First-principles data

We ran transition-state theory on ωB97M-V//r2SCAN+rVV10 on the reaction [C5H7O2]* + Hf(MeCp)2Me(OMe) → Me* + [C5H7O2]Hf(MeCp)2(OMe) (Hf(MeCp)2Me(OMe) = methoxo(methyl)bis(methylcyclopentadienyl)hafnium) at a full inhibitor layer of acetylacetone (enol) (bound by Hacac + NH2* → C5H7O2* + NH3; 3.4 per nm²) on amorphous Si3N4 surface with 4.3 NH2 nm⁻² and 4.3 NH nm⁻² (in-plane cell area 1.16 nm², pressure of the gas 10 Pa) (remark: not checked against measurements; from a constrained structure, not a true saddle; its edge-sharing tetrahedra may be unusually reactive; one patch of a glass that a learned potential made; the final products' energy is unknown; the slab has a lower form; with estimated vibrations) and found that its base-10 logarithm of the per-site net rate in s⁻¹ at 150 °C, assuming no competing reactions is -66.1, its base-10 logarithm of the per-site net rate in s⁻¹ at 250 °C, assuming no competing reactions is -54.4 and its base-10 logarithm of the per-site net rate in s⁻¹ at 350 °C, assuming no competing reactions is -46.5.

When an extra Mg atom in amorphous fluorosilicate glass (SiOF) with 7% F (lowest-energy site per supercell, averaged over supercells) is calculated with r²SCAN (remark: not checked against measurements; the glass is a bond-switching model), the (0/2+) transition level above the valence band is 3.71 eV.

We ran BEEF-vdW + harmonic transition-state theory on rescaled rev-vdW-DF2 geometries and vibrations on H diffusion toward the bulk at the Si-terminated IrSi(011) surface (axes b < a < c, the most weakly bound atom of an adsorbed layer of 10.2 H atoms/nm² (8 per cell), with the others left on the surface, from its most stable site on the surface to that up to 2.15 Å deep, no tunneling) (remark: not checked against measurements) and found that its log₁₀(k/s⁻¹) at 200 °C is -4.0, its log₁₀(k/s⁻¹) at 300 °C is -1.0 and its log₁₀(k/s⁻¹) at 400 °C is 1.1.

We ran HSE06 on r2SCAN+rVV10 geometries on monoclinic (P21/c) Hf0.5Zr0.5O2 with La on 6.25% and Al on 6.25% of cation sites and compensating vacancies on 3.12% of O sites (zero pressure, one Hf14Zr14La2Al2O62 SQS) (remark: not checked against measurements; the polar phase is strongly distorted) and found that its total energy relative to the ferroelectric orthorhombic phase (Pca21) is -36.8 meV per formula unit.

When the Σ3 (111) symmetric tilt grain boundary about the [1-10] axis in CsCl-type NiAl, with Cl substituting for Al (GB solute coverage = 7.04 atoms nm⁻²) is calculated with r²SCAN (remark: the solute changed the boundary's structure; the solute may have parted the grains), the d_min(Cl-Ni) is 2.22 angstrom, the QTAIM (Bader) atomic charge of the Cl solute is -0.63 e and the grain boundary expansion relative to the clean boundary, measured along the boundary normal is 1.88 angstrom.

We ran optB88-vdW//r2SCAN+rVV10 on the reaction Ru(EtCp)2 → Ru(EtCp)* + EtCp* (Ru(EtCp)2 = bis(ethylcyclopentadienyl)ruthenium) at a full inhibitor layer of butanal (bound by butanal → C4H7O* + ½ H2; 5.9 per nm²) on bare Mo(110) (1.54 nm² cell) (remark: not checked against measurements; a structure isn't fully relaxed; from a constrained structure, not a true saddle; its electronic state is in doubt) and found that its apparent barrier (transition state vs. separated reactants) is 7.76 eV, its E_a from the adsorbed state is 8.54 eV and its inhibitor-induced shift in transition-state energy (inhibited minus uninhibited surface, each at its best site) is 9.93 eV.

We ran r2SCAN+rVV10 on a free-standing (101) film of 6 cation layers cut from rutile (P42/mnm) TiO2 (2×1 cell, with 2 HF taken up on each face per 50 Å² cell) (remark: not checked against measurements) and found that its mean Bader charge of the cations in cation layer 1, counted inward from the surface and averaged over the two faces is 2.33 e, its mean Bader charge of the cations in cation layer 2, counted inward from the surface and averaged over the two faces is 2.35 e and its mean Bader charge of the cations in cation layer 3, counted inward from the surface and averaged over the two faces is 2.36 e.

We ran RPBE on rescaled r2SCAN geometries on oxygen trapped by the iridium vacancy in IrAl (Pm-3m) (remark: not checked against measurements; the real crystal is probably full of vacancies, unlike this ideal one) and found that its common logarithm of the vacancy content per matrix atom that puts half of the O in O–vacancy complexes at 100 °C is -34.0, its common logarithm of the vacancy content per matrix atom that puts half of the O in O–vacancy complexes at 400 °C is -19.0 and its common logarithm of the vacancy content per matrix atom that puts half of the O in O–vacancy complexes at 800 °C is -12.1.

When Mn at the Cu/TiN coincidence phase boundary with (111) planes facing each other and N-terminated TiN (substitutional at the Cu site under greatest compression, 0.66 nm² per solute, 4:3 supercell matching, rotation 30°, in-plane strain in TiN of -2.4% and -2.4%) is calculated with r²SCAN (remark: not checked against measurements; an idealized interface, with no sites tried inside the TiN), the impurity segregation energy with respect to the substitutional position in bulk Cu (negative = attractive) is -0.08 eV.

When the gas-phase ligand exchange BCl3 + Al(N(CH3)2)3 → BCl2N(CH3)2 + Al(N(CH3)2)2Cl is calculated with ωB97X-D3(BJ), the entropy of the singlet transition state for step 2 of 2 relative to the separated reactants at 298 K and 1 bar is -193.9 J/(mol K) and the zero-point energy contribution to the transition-state enthalpy relative to the separated reactants (singlet pathway, step 2 of 2) is 9.2 kJ mol⁻¹.

We ran LDA on Al/V co-substituted HfO2 (monoclinic, P21/c) with cation fractions of 6.25% and 6.25%, respectively (zero pressure, one Hf28Al2V2O64 SQS) and found that its direction-averaged clamped-strain static permittivity is 24.5, its minimum principal static dielectric constant (clamped, constant strain) is 16.0, its intermediate principal static κ at fixed strain is 24.2 and its largest principal static ε_r at constant strain is 33.3.

We ran transition-state theory on rev-vdW-DF2//r2SCAN+rVV10 on the reaction Ru(tmm)(CO)3 → Ru(tmm)(CO)2* + CO* (Ru(tmm)(CO)3 = tricarbonyl(trimethylenemethane)ruthenium) at a full inhibitor layer of methanesulfonic acid (bound by MeSO3H → CH3SO3* + ½ H2; 5.4 per nm²), less one molecule per cell, on Cu(111) (clean surface) (in-plane cell area 1.48 nm², pressure of the gas 10 Pa) (remark: not checked against measurements; from a constrained structure, not a true saddle; the inhibitors move aside, over an unknown barrier; the reference layer relaxed to a lower form; with estimated vibrations) and found that its base-10 logarithm of the unimolecular rate constant from the adsorbed state in s⁻¹ at 250 °C is -7.8.

When ZrO2 in the tetragonal P42/nmc structure with Y replacing 6.25% of the cations, charge-balanced by vacancies on 1.56% of the O sites (Zr30Y2O63 SQS supercell, one configuration, matched to the polar phase's (111) plane at +3% biaxial strain, own lowest-energy orientation) is calculated with LDA (remark: not checked against measurements; the tetragonal cell is distorted, and is tetragonal only on average), the shortest pseudocubic lattice parameter is 5.100 angstrom, the intermediate pseudo-cubic cell parameter is 5.106 angstrom and the largest of the three pseudocubic cell lengths is 5.201 angstrom.

We ran rev-vdW-DF2 on 5L-WSe2 in the AbA/BcB/AbA/CaC/AbA stacking configuration (bottom-up stacking notation, uppercase anions) (remark: not checked against measurements) and found that its VBM energy with the top-side vacuum level set to zero is -5.075 eV and its E_CBM w.r.t. the vacuum above the top surface is -4.028 eV.

When an inhibitor layer of 2,2,6,6-tetramethyl-3,5-heptanedione (enol) (bound by Hthd + OH* → C11H19O2* + H2O) on amorphous HfO2 with 6.7×10¹⁴ OH/cm² (1.19 nm² supercell) is calculated with r2SCAN+rVV10 (remark: this method missed its lab check on layers' densities and losses; one patch of a glass that a learned potential made), the saturation uptake per unit area, until sites run out or further molecules gain over 1.1 eV less than the first is 1.7 molecules per nm².

When the reaction O-Sn(OMe)3* + H2O → O-Sn(OH)(OMe)2* + MeOH (co-reactant's ligand exchange; following O-H* + Sn(OMe)4 → O-Sn(OMe)3* + MeOH; the grafted Sn is bonded to one O and one OH of the surface) on a-InGaZnO4 surface, OH coverage 6.9 nm⁻² (1.16 nm² surface cell) is calculated with HSE06-D3(BJ)//r2SCAN+rVV10 (remark: not checked against measurements; one patch of a glass that a learned potential made), the E_ads before reaction (negative = bound) is -0.99 eV, the energy change on going from the separated reactants to the separated products is 0.21 eV, the reaction energy at the most stable site found, from separated reactants to separated products is 0.00 eV, the ΔE_rxn from the separated reactants to the adsorbed products, prior to desorption is -0.67 eV and the desorption energy of the gas-phase product is 0.89 eV.

When a Si self-interstitial in α-quartz SiO2 (P3221) (charge +3, spin 1/2, about C1 symmetry, nucleus: O with 3 Si at 1.71 to 1.77 Å, 1.77 Å from the atom with the most spin) is calculated with HSE06 (remark: this charge is never the stable one), the principal component of A(¹⁷O) with the smallest absolute value is -66.4 MHz, the intermediate-magnitude principal value of the ¹⁷O hyperfine tensor is -67.0 MHz, the largest-magnitude principal value of the ¹⁷O hyperfine tensor is -97.6 MHz and the core-polarization contribution to the ¹⁷O isotropic hyperfine coupling constant is 6.92 MHz.

When an O atom (bonded to 3 Ga and 1 Zn at 1.87 to 2.03 Å) in In-Ga-Zn oxide (amorphous, 1:3:6 metal atomic ratio) (sample 2, generated by quenching, no defect introduced) is calculated with r²SCAN (remark: such values missed their lab check; a learned potential made the glass), the oxygen-17 quadrupolar coupling C_Q is -2.01 MHz and the quadrupolar asymmetry parameter η_Q is 0.38.

When an O atom (bonded to 1 Si at 1.68 Å and 2 Hf at 2.20 to 2.23 Å; 4.1 Å from the defect's centre; at the interface) at an O vacancy with added 2 H (charge +4; 0.9 Å into the amorphous SiO2 from the interface) in a stack of m-phase HfO2(001) on an amorphous SiO2 layer is calculated with r2SCAN ΔSCF on HSE06 geometries (remark: atoms' shifts narrowly missed their lab check; one small model of the interface; includes a wider rearrangement of the stack; atoms move off their sites; the passivant doesn't stay bonded at the defect; the defect has rebonded away from its first site), the ΔE_B(O 1s) relative to the average inside defect-free monoclinic HfO2 is 2.47 eV.

When neutral Ge–Sn bond hydrolysis in GeH3–SnH3 (GeSn cluster model) in water (3 additional explicit water molecules, pure water, direct pathway without an adduct) is calculated with ωB97M-V/SMD//B3LYP-D4 (remark: this method missed its lab check; no saddle was found, so a constrained structure stands in for it; a structure keeps a stray imaginary mode), the relative Gibbs free energy of TS1 (Ge-O bond making, Ge-Sn bond breaking, 25 °C, separated reactants = 0) is 137.5 kJ mol⁻¹.

We ran DD-PBE0 on HSE06 geometries on the N–vacancy complex (N_O–V_La) in hexagonal La2O3 (P-3m1) (charge +1, spin 1/2, on the O site with 4 La at a mean 2.39 Å, about C1 symmetry, nucleus: La with 6 O at 2.34 to 2.56 Å and 1 N at 3.26 Å, 3.26 Å from the atom with the most spin) and found that its atomic spin population (Voronoi partitioning) is 0.003 electrons.

We ran GGA-PBEsol on wurtzite-structure AlN with 4.17% of its cation sites occupied by B ((0001) epitaxial film, +2% biaxial strain, alloy modeled by one Al46B2N48 SQS) (remark: not checked against measurements) and found that its a-axis lattice parameter is 3.153 angstrom and its unit-cell parameter c is 4.886 angstrom.

We ran transition-state theory on optB88-vdW//r2SCAN+rVV10 on the reaction Hf(OtBu)4 → C16H35HfO4* + H* (by C-H scission; Hf(OtBu)4 = tetrakis(tert-butoxo)hafnium) at a full inhibitor layer of (dimethylamino)trimethylsilane (bound by SiMe3(NMe2) → SiC5H14N* + ½ H2; 1.9 per nm²) on Ru(0001) (clean surface) (in-plane cell area 1.57 nm², pressure of the gas 10 Pa) (remark: not checked against measurements; an unconfirmed saddle; the inhibitors move aside, over an unknown barrier; with estimated vibrations) and found that its Arrhenius activation energy at 250 °C, relative to the adsorbed state is 0.79 eV, its base-10 logarithm of the unimolecular rate constant from the adsorbed state in s⁻¹ at 250 °C is 3.7, its log10 of the reverse rate constant in s⁻¹ at 250 °C is 5.9 and its log10 of the reaction probability at 250 °C is -10.5.

When Ni/Si-terminated NiSi(111) with adsorbed CH is calculated with rev-vdW-DF2, the closest C(ads)–Si(surf) contact is 1.97 angstrom, the closest C(ads)–Ni(surf) contact is 2.30 angstrom and the C-H bond length of the adsorbed species is 1.10 angstrom.